{"formula": "GaAl5As6", "sg": "C2/m", "case": "neutral Ga-on-Al antisite (site 2 of 3), 36-atom cell", "xc": "PBE+D4", "DOS within ~0.4 eV of EF [states/eV per atom]": 0.296}
{"formula": "IrPd2Ni3Si3", "sg": "#38", "xc": "PBEsol", "DOS within ~0.4 eV of EF [states/eV per atom]": 0.400, "formation energy referenced to the P-62m phases of PdNiSi and IrNiSi [meV atom⁻¹]": 0.546}
{"formula": "SiSn", "sg": "#156", "case": "Bi atom occupying a Sn lattice site (site 1 of 3), 1 out of 12", "xc": "r2SCAN", "remark": "doubtful", "DOS within ~0.4 eV of EF [states/eV per atom]": 0.221}
{"formula": "ZrCuSiAs", "sg": "#129", "case": "neutral antisite Si on the Cu sublattice, 32-atom simulation cell", "xc": "LDA", "DOS within ~0.4 eV of EF [states/eV per atom]": 0.312}
{"formula": "Sn3ZnO4", "sg": "#65", "xc": "PBE", "DOS within ~0.4 eV of EF [states/eV per atom]": 0.229}
{"formula": "NiSi2", "sg": "Fm-3m", "case": "Bi substituting for Si, 25% Bi", "xc": "PBE", "DOS within ~0.4 eV of EF [states/eV per atom]": 0.455}
{"formula": "RuCoPd2Si8", "sg": "#10", "case": "neutral Si vacancy (next to 2 Co, 1 Pd, 1 Ru and 6 Si), 24-atom simulation cell", "xc": "r2SCAN", "DOS within ~0.4 eV of EF [states/eV per atom]": 0.369}
{"formula": "SnSi2Ge3", "sg": "#156", "xc": "r2SCAN", "DOS within ~0.4 eV of EF [states/eV per atom]": 0.056}
{"formula": "NiAg2Al3", "sg": "#123", "case": "neutral antisite Al on the Ni sublattice, 24-atom simulation cell", "xc": "LAK", "DOS within ~0.4 eV of EF [states/eV per atom]": 0.326}
{"formula": "ScZr2CN2", "sg": "#156", "xc": "PBEsol", "DOS within ~0.4 eV of EF [states/eV per atom]": 0.198}
{"formula": "WMoN2", "sg": "#26", "case": "Ta atom occupying a W lattice site, with 25% tantalum", "xc": "PBEsol", "DOS within ~0.4 eV of EF [states/eV per atom]": 0.410}
{"formula": "V4Zn5", "sg": "#139", "case": "In atom occupying a Zn lattice site (8-fold site), with 20% indium", "xc": "r2SCAN", "remark": "doubtful: the average over energy may be far from the value at the Fermi level itself, and can even change the other way", "DOS within ~0.4 eV of EF [states/eV per atom]": 0.561}
{"formula": "NbWSe2Te2", "sg": "#156", "case": "neutral antisite Te on the Se sublattice (next to 3 Nb), 24-atom simulation cell", "xc": "PBE+D3(BJ)", "remark": "doubtful", "DOS within ~0.4 eV of EF [states/eV per atom]": 0.432}
{"formula": "TaSiC2", "sg": "P3m1", "case": "In substituting for Ta (site 2 of 4), 25% In", "xc": "optB88-vdW", "DOS within ~0.4 eV of EF [states/eV per atom]": 0.251}
{"formula": "B2 TiRu", "sg": "Pm-3m", "case": "W substituting for Ti, 6.25% W", "xc": "r2SCAN", "DOS within ~0.4 eV of EF [states/eV per atom]": 0.322}
{"formula": "CuNiSn8", "sg": "#21", "xc": "PBEsol", "DOS within ~0.4 eV of EF [states/eV per atom]": 0.411, "highest Γ-point phonon frequency of the simulation cell [1/cm]": 178.0, "formation energy referenced to the Ccce phases of CuSn4 and NiSn4 [meV atom⁻¹]": -1.982}
{"formula": "WMo3", "sg": "#65", "case": "Ta atom occupying a Mo lattice site (next to 8 Mo), with 8.33% tantalum", "xc": "LDA", "remark": "doubtful: the k-mesh, or the interpolation on it, may be too coarse", "DOS within ~0.4 eV of EF [states/eV per atom]": 0.546}
{"formula": "MoSi4C5", "sg": "#156", "case": "N atom occupying a C lattice site (site 5 of 5), with 20% nitrogen", "xc": "LDA", "DOS within ~0.4 eV of EF [states/eV per atom]": 0.311}
{"formula": "TiCo4Al", "sg": "#216", "case": "neutral Al vacancy, 24-atom simulation cell", "xc": "r2SCAN", "DOS within ~0.4 eV of EF [states/eV per atom]": 0.933, "spin polarization near EF [%]": -44.70, "net magnetic moment of the simulation cell (spin only) [μB]": 20.14, "highest spin moment of any atom [μB]": 1.611}
{"formula": "RuTe2", "sg": "Pa-3", "case": "neutral O interstitial, 24-atom cell", "xc": "rSCAN", "DOS within ~0.4 eV of EF [states/eV per atom]": 0.080}
{"formula": "cubic ReO3", "sg": "Pm-3m", "xc": "LAK", "remark": "doubtful", "DOS within ~0.4 eV of EF [states/eV per atom]": 0.254}
{"formula": "RhCo", "sg": "#187", "case": "Ni atom occupying a Co lattice site, 1 out of 18", "xc": "PBEsol", "DOS within ~0.4 eV of EF [states/eV per atom]": 1.232, "spin polarization near EF [%]": -8.17, "net magnetic moment of the simulation cell (spin only) [μB]": 41.72, "highest spin moment of any atom [μB]": 1.905}
{"formula": "Ti2AlN MAX phase", "case": "S atom occupying a N lattice site, 1 out of 8", "xc": "PBEsol", "DOS within ~0.4 eV of EF [states/eV per atom]": 0.453}
{"formula": "Ti2GeSi3", "sg": "#3", "case": "Nb atom occupying a Ti lattice site (next to 2 Ge and 8 Si), with 25% niobium", "xc": "PW91", "DOS within ~0.4 eV of EF [states/eV per atom]": 0.293}
{"formula": "PdSeS", "sg": "#14", "xc": "PBEsol", "DOS within ~0.4 eV of EF [states/eV per atom]": 0.243}
{"formula": "NbWS2Te2", "sg": "#156", "xc": "rev-vdW-DF2", "remark": "doubtful", "DOS within ~0.4 eV of EF [states/eV per atom]": 0.457}
{"formula": "rhodium (Rh)", "sg": "#225", "case": "neutral B interstitial, 27-atom simulation cell", "xc": "optB88-vdW", "DOS within ~0.4 eV of EF [states/eV per atom]": 1.375}
{"formula": "Si8CGe7", "sg": "#38", "case": "As atom occupying a Ge lattice site (site 2 of 4), with 14.3% arsenic", "xc": "GFN1-xTB (tight binding)", "DOS within ~0.4 eV of EF [states/eV per atom]": 0.145}
{"formula": "Co2Ni2As3P", "sg": "#25", "xc": "PBE", "DOS within ~0.4 eV of EF [states/eV per atom]": 0.649}
{"formula": "YPtCu4", "sg": "#216", "case": "Ni atom occupying a Cu lattice site, 1 out of 16", "xc": "LDA", "DOS within ~0.4 eV of EF [states/eV per atom]": 0.475}
{"formula": "WAl5", "sg": "P6322", "xc": "PBE", "DOS within ~0.4 eV of EF [states/eV per atom]": 0.195}
{"formula": "YCI", "case": "2D slab", "xc": "LDA", "DOS within ~0.4 eV of EF [states/eV per atom]": 0.246}